Computed values

Hf₂Zr₃C₂N₃ in R3m, fluorine dopant on a carbon site (F_C) (next to 3 Hf and 3 Zr), site fraction 1/8 by HSE06 -> density of states within about 0.4 eV of the Fermi level 0.238 states/eV per atom